B2GP-PLYP-D3(BJ)//ωB97X-D3(BJ) predicts that electron-impact dissociative attachment of SiF2(OH)2 gas forming SiF(OH)2 and F⁻ (remark: not checked against measurements) has a thermochemical threshold E_th(0 K) of 3.63 eV. r2SCAN-D4//ωB97X-D3(BJ) gives the gas-phase dissociative ionization e⁻ + SiH2(SMe2) → SiH(SMe2) + H⁺ + 2 e⁻ (remark: not checked against measurements) a thermochemical threshold E_th(0 K) of 16.70 eV. CCSD(T)//ωB97X-D3(BJ) predicts that the process BHI2(g) + e⁻ → BI2(g) + H⁺(g) + 2e⁻ (remark: not checked against measurements) has a thermochemical threshold E_th(0 K) of 17.88 eV. B2GP-PLYP-D3(BJ)//ωB97X-D3(BJ) predicts that the gas-phase dissociative electron attachment e⁻ + H3PO4 → HOPO2OH + H⁻ (parent molecule: phosphoric acid) (remark: not checked against measurements) has a thermochemical threshold E_th(0 K) of 4.26 eV.